formula, symmetry, system, method, remark, result
amorphous In-Ga-Zn-O (In:Ga:Zn = 1:2:1), -, "Ga atom (bonded to 4 O; to 5 O without the defect; 3.40 Å from the defect) at interstitial H (charge -1; as H on metal; nearest metals In at 1.7 Å, Ga at 1.8 Å, Ga at 2.5 Å, Zn at 3.1 Å and Ga at 3.4 Å)", r2SCAN, such values missed their lab check; a learned potential made the glass; usually not the lowest form at this charge; includes a lasting rearrangement of the glass, quadrupole coupling C_Q of ⁷¹Ga 18.3 MHz; field-gradient asymmetry η 0.82
amorphous oxide of In and Ga in the atomic ratio 3:1, -, "In atom (bonded to 5 O at 2.05 to 2.46 Å), defect-free quenched configuration #6", r2SCAN, "such values missed their lab check, which had only other elements; a learned potential made the glass; the sign means little, as η is near 1", quadrupole coupling C_Q of ¹¹⁵In -97 MHz; field-gradient asymmetry η 0.92
cubic Al3Sc, #221, "random substitution of aluminum by silver, concentration 16% on the aluminum sublattice, 12.0 per 100 sites overall", LDA on PBEsol geometries, -, density of states at the Fermi level 0.36 states/(eV atom)
gaseous Fe(CO)3(NMe3), -, name: tricarbonyl(trimethylamine)iron, G0W0@ωB97X-D3(BJ)//ωB97X-D3(BJ), not checked against measurements, "binding energy of occupied level 19 (counted from the highest, with levels of like energy grouped) 17.4 eV; binding energy of occupied level 20 (counted from the highest, with levels of like energy grouped) 17.9 eV; binding energy of occupied level 21 (counted from the highest, with levels of like energy grouped) 18.3 eV; binding energy of occupied level 22 (counted from the highest, with levels of like energy grouped) 20.9 eV; binding energy of occupied level 23 (counted from the highest, with levels of like energy grouped) 24.0 eV; binding energy of occupied level 24 (counted from the highest, with levels of like energy grouped) 29.8 eV"
interstitial F at the coincidence interface of C54 TiSi2(001) with N-terminated TiN(111), -, "one solute atom per 1.38 nm², matched at 7:19 surface cells, rotated by 4.2°, TiN strained by -3.1% and -3.6%, with a the shortest axis and c the longest", RPBE, "the same calculation in r2SCAN missed its lab check; an idealized interface, with no sites tried inside the TiN; on the faces it's nearly two separate defects; the fracture surfaces are metastable; may depend strongly on the coverage; the host has moments that may be an artifact; the conductor would break within itself first", Rice-Wang change in the work of separation per solute atom (negative if embrittling) (solute on the TiN fracture surface) -1.38 eV
gas-phase dissociative electron attachment e⁻ + LaEt2(OH) → LaEt(OH)⁻ + C2H5, -, -, ωB97M-V//ωB97X-D3(BJ), not checked against measurements, thermochemical threshold energy at 0 K 2.05 eV
V_N–F complex near the Si3N4/polar Al0.25Ga0.75N interface, -, "3.9 Å inside Al0.25Ga0.75N from interface 1, where its (0001) metal face meets Si3N4", HSE06, one site in one model; this method missed its lab check, isotropic Ga-69 hyperfine coupling of the atom with the most spin (charge state +1) 2118.3 MHz
hexagonal MoC, #187, point defect Os_i, PBEsol on r2SCAN geometries, not checked against measurements; it pushes an atom of Mo off its site, solution energy (against bulk Os) 9.52 eV